Simulation summary

crystal, space group, case, method, remark, energy of formation [eV]
Sn4V6Zr, No. 12, "neutral interstitial N, vs. pure elements, 33 atoms/cell", r²SCAN, -, -2.38
alpha-NbO2, I41/a, "neutral O vacancy (site 3 of 4), 48-atom cell, O-rich", HSE06, doubtful: it includes the strain energy of another functional's geometry, 6.26
IrWNb6, No. 38, "neutral antisite W on the Ir sublattice, vs. pure elements, 32 atoms/cell", r²SCAN, doubtful, 1.67
FeCr3Mo2, No. 166, "neutral antisite Cr on the Fe sublattice, vs. pure elements, 24 atoms/cell", r²SCAN, doubtful: it includes the strain energy of another functional's geometry, 0.06
Ca3MnN3, Cmcm, "neutral Mn vacancy, 56-atom cell, from the pure elements", MACE-MPA-0 (machine-learned potential), -, 3.69
SbS, No. 164, "neutral antisite S on the Sb sublattice (site 3 of 3), S-rich case, periodic cell with 36 atoms", LDA, doubtful: it includes the strain energy of another functional's geometry, -0.57
In5As3Sb2, No. 12, "neutral Sb monovacancy, vs. pure elements, 30 atoms/cell", LDA, doubtful: it includes the strain energy of another functional's geometry, 0.28
Hg3Zn5S6Se2, P3m1, "neutral Hg vacancy (site 1 of 3), 48-atom cell, from the pure elements", LDA, doubtful: it includes the strain energy of another functional's geometry, 1.98
Ni2CoTi2Si10, No. 166, "neutral Ni monovacancy, vs. pure elements, 45 atoms/cell", r²SCAN, -, 2.60
Al9CoMo2, No. 1, "neutral Al monovacancy (site 5 of 5), vs. pure elements, 36 atoms/cell", PET-OMat-S (machine-learned potential), -, 1.80
In5CuY, No. 123, "neutral antisite Cu on the In sublattice (12-fold site), vs. pure elements, 28 atoms/cell", HSE06, doubtful: it includes the strain energy of another functional's geometry, 0.30
Pb4Cd3S5Te2, P1, "neutral Pb vacancy (site 2 of 4), 28-atom cell, from the pure elements", r²SCAN, doubtful: it includes the strain energy of another functional's geometry, 1.77
Pd7Ge, Fm-3m, "neutral Ge vacancy, 32-atom cell, Pd-rich", vdW-DF2, -, 0.81
HfZr3Co4, Pmmm, "neutral Zr vacancy (site 2 of 2), 32-atom cell, from the pure elements", r²SCAN+rVV10, doubtful: it includes the strain energy of another functional's geometry, 1.08
Au2VTi5, No. 115, "neutral vanadium monovacancy, vs. pure elements, 32 atoms/cell", SevenNet-l3i5 (machine-learned potential), -, 0.97
Zr5HfN3, No. 65, "neutral Zr monovacancy (site 4 of 4), vs. pure elements, 36 atoms/cell", r²SCAN+SOC, doubtful: it includes the strain energy of another functional's geometry, 4.08
CuAu6, No. 123, "neutral Au monovacancy (12-fold site), Cu-rich case, periodic cell with 28 atoms", SevenNet-l3i5 (machine-learned potential), -, 0.46
PtHfSe2Te2, No. 164, "neutral antisite Se on the Hf sublattice, vs. pure elements, 24 atoms/cell", r²SCAN, doubtful: it includes the strain energy of another functional's geometry, 4.18
WNbSe3Te, No. 156, "neutral Se monovacancy (site 2 of 6), vs. pure elements, 48 atoms/cell", rev-vdW-DF2, doubtful: it includes the strain energy of another functional's geometry, 3.74
Rh2LaP2, No. 139, "neutral Rh monovacancy (5-fold site), vs. pure elements, 30 atoms/cell", BEEF-vdW, doubtful: it includes the strain energy of another functional's geometry, 2.02
molybdenum oxytrichloride (MoOCl3), No. 5, "neutral O monovacancy, vs. pure elements, 30 atoms/cell", r²SCAN+rVV10, -, 3.51
MgScPt4Si2, Amm2, "neutral Si vacancy (6-fold site), 24-atom cell, from the pure elements", r²SCAN, -, 2.32
Ta2Zr, No. 227, "neutral antisite Zr on the Ta sublattice, Zr-rich case, periodic cell with 24 atoms", r²SCAN+SOC, -, 0.75
In3Ga5As8, Fmm2, "neutral In vacancy (site 1 of 2), 32-atom cell, from the pure elements", PBEsol, -, 2.82